Simulation summary

r²SCAN+rVV10 run on CCsNSe (space group Pnma, orthorhombic), (010) surface, CCsNSe termination above CCsNSe finished: isotropic surface stress f (tensile positive) = 0.1 N/m
r²SCAN+rVV10 run on Rb2SnTe5 (space group I4/mcm, tetragonal), (101) surface, half a plane of RbTe termination above Te finished: surface energy γ = 0.4 J/m²
DFT-r2SCAN run on InPt2Sr2 (space group C2/c, monoclinic), neutral vacancy on the indium sublattice (V_{In}), In-rich finished: energy of formation with atoms fixed at their unrelaxed positions = 2.44 eV, total moment difference (final − initial) = 0.0 μB
r²SCAN+rVV10 with HSE06 band edges run on ZnC6H2O4N2·2H2O (space group P-1), C vacancy, site 2i at 0.09 0.88 0.38, in equilibrium with the phases into which the crystal would decompose finished: E_f(q = +1, E_F = E_VBM) = -0.15 eV, E_f(q = 0, E_F = E_VBM) = 0.12 eV
r²SCAN+rVV10 with HSE06 band edges run on orthorhombic Se2Si (space group Ibam, orthorhombic), arsenic-for-silicon substitution (As_{Si}) finished: E(+1/0) - E_VBM = 0.70 eV, E_CBM - E(+1/0) = 1.92 eV, E(0/-1) - E_VBM = 1.47 eV, E_CBM - E(0/-1) = 1.15 eV
r²SCAN+rVV10 with HSE06 band edges run on HgMg2Se4Zn (space group I-42m, tetragonal), lithium-for-magnesium substitution (Li_{Mg}) finished: N_unpaired (q = +1) = 0.00, N_unpaired (q = 0) = 1, N_unpaired (q = -1) = 0.00
r²SCAN+U run on F6SiV (space group R-3, rhombohedral), (10-14) surface, F termination above F and VSiF2 finished: Δz of surface F (positive away from the slab center) = -0.04 Å
r²SCAN with HSE06 band edges run on BaP8 (space group P-1, triclinic), arsenic-for-phosphorus substitution (As_{P}), 2i site at (0.1, 0.38, 0.67), under the growth conditions most favorable for the defect finished: E_f(q = +2, E_F = E_VBM) = 1.03 eV, E_f(q = +1, E_F = E_VBM) = 0.39 eV, E_f(q = 0, E_F = E_VBM) = 0.06 eV
DFT-r2SCAN run on eta-CCr3Nb3, (111) surface, 3 Nb termination above CrC3 finished: WF = 4.0 eV
DFT-r2SCAN run on Bi2O7Ti2 (space group C2/m, monoclinic), (010) surface, Bi termination above 2 O finished: surface energy γ = 0.4 J/m²
r²SCAN with HSE06 band edges run on BaO17Si5Y4 (space group P2_1/m, monoclinic), potassium-for-barium substitution (K_{Ba}) (remark: further charges may be stable) finished: PL FWHM (300 K, electron capture, initial charge 0) = 0.80 eV
r²SCAN with HSE06 band edges run on HfV2O7 (space group Pa-3), Hf vacancy finished: N_unpaired (q = +3) = 1, N_unpaired (q = +1) = 1, N_unpaired (q = 0) = 0.00, N_unpaired (q = -1) = 1, N_unpaired (q = -2) = 0.00, N_unpaired (q = -4) = 0.00